DFT results

C4Ta3Zr [Pmmm] was studied in r²SCAN, where its lattice constant a equals 3.188 Å, its lattice constant b equals 4.522 Å and its lattice constant c equals 6.393 Å.
Fe_Ti (site 1 of 2) in HfN8Nb2Ti5 [I4/mmm] (Fe doping level: 20%) was studied in GGA-PBEsol, where its density of states within about 0.4 eV of the Fermi level equals 0.433 states/eV per atom, its spin polarisation near the Fermi level equals -1.63 %, its net spin moment of the cell equals 2.78 μB and its largest spin moment on one atom equals 2.596 μB.
Tl_Ga in GaInIr2 [P4/mmm] (substituted fraction x = 1/8) was studied in r²SCAN+SOC, where its density of states within about 0.4 eV of the Fermi level equals 0.318 states/eV per atom.
Within r²SCAN+rVV10, Zn_Li in K5LiSb2 [R-3m] (substituted fraction x = 1/4) (remark: doubtful) is found to have a substitution energy of 1.14 eV.